DFT results

Calculations on GaAlNP in R3m (at 5 GPa) with r²SCAN yield a cell length a of 3.421 Å, a cell length c of 17.26 Å, a crystallographic density D$_{x}$ of 4.035 g/cm3, a mean nearest-neighbor separation of 2.041 Å, a minimum first-shell distance around N of 1.961 Å and a first-shell N bond distance (max.) of 2.029 Å.
With LDA, we obtain for 1T-hafnium diselenide in P$\bar{3}$m1, no. 164 ((0001) biaxial strain, ε = +3%) a mean atomic volume of 24.5 Å3/atom.
Calculations on a two-dimensional structure of antimony tritelluride (under an in-plane biaxial strain of +1%) with PBE+D3(BJ) yield a VBM depth below vacuum of 4.98 eV.
Calculations on ordered In$_{0.75}$Ga$_{0.25}$Te$_{0.5}$Se$_{0.5}$ in P3m1, no. 156 (ε_[1$\bar{1}$00] = -2%, uniaxial) with PBE+D3(BJ) yield a computed minimum vertical band gap of 0.355 eV.
Calculations on TiTaSiGe in Pmm2, no. 25 (ε_[010] = -1%, uniaxial) with r²SCAN yield a first-shell Si bond distance (max.) of 2.719 Å and a mean ε$_{trans}$ of 0.295 %.
Calculations on ordered BaZr$_{0.5}$Ti$_{0.5}$O$_{3}$ in P4/mmm, no. 123 with GGA-PBEsol yield a cell length a of 5.764 Å, a cell length c of 4.112 Å, a crystallographic density D$_{x}$ of 6.196 g/cm3, a mean nearest-neighbor separation of 2.180 Å, a minimum first-shell distance around Zr of 2.056 Å and a first-shell Zr bond distance (max.) of 2.103 Å.
Calculations on Pd$_{8}$Pb$_{3}$Si in P$\bar{6}$m2, no. 187 (pressurized to 8 GPa) with GGA-PBEsol yield a computed band gap E$_{g}$ of 0.00 eV.
With GGA-PBE, we obtain for Cs2SnPbCl3Br3 in Pm (at 4.5 GPa) a computed minimum vertical band gap of 1.264 eV.
Calculations on FeMn$_{2}$CSn in P4/mmm, no. 123 with GGA-PBE yield a cell length a of 3.876 Å, a cell length c of 3.896 Å, a crystallographic density D$_{x}$ of 8.411 g/cm3 and a mean nearest-neighbor separation of 2.101 Å.
With GGA-PBE, we obtain for Cs$_{4}$GaNbBr$_{12}$ in R$\bar{3}$m, no. 166 a mean atomic volume of 39.3 Å3/atom.
With r²SCAN, we obtain for dhcp aluminum in P6$_{3}$/mmc, no. 194 ((0001) in-plane biaxial strain of +3%, no out-of-plane cell relaxation) a N(E) within ~0.2 eV of E$_{F}$ of 0.391 states/eV per atom, a mean Fermi velocity ⟨v$_{F}$⟩ of 13.50 10⁵ m/s, a strain-induced change in total energy of 18.86 meV atom⁻¹ and an avg. in-plane stress (+ = tension) of 5.538 GPa.
With PET-OMat-S (machine-learned potential), we obtain for Ba2SnTiO6 in P4/mmm (+1% biaxial strain in the (110) plane, other dimensions held) a strain-induced change in total energy of 3.026 meV atom⁻¹ and an avg. in-plane stress (+ = tension) of 3.393 GPa.
With HSE, we obtain for TiSiC2 in P63mc a computed band gap E$_{g}$ of 1.61 eV.
Calculations on TaSbO$_{5}$ in P2/m, no. 10 with GGA-PBEsol yield a mean atomic volume of 13.7 Å3/atom.
Calculations on In$_{2}$Ga$_{5}$P$_{2}$Sb$_{5}$ in Cm, no. 8 with r²SCAN (remark: doubtful: it includes the strain energy of another functional's geometry) yield an E$_{form}$ of -0.25 eV/atom.
With GGA-PBEsol, we obtain for LiSbSe$_{2}$ in I4$_{1}$/amd, no. 141 ((100) biaxial strain, ε = -0.75%) a strain-induced change in total energy of 1.053 meV atom⁻¹ and an avg. in-plane stress (+ = tension) of -0.976 GPa.